Cu4SnY in F-43m by r²SCAN → V/N 15.7 Å^3/atom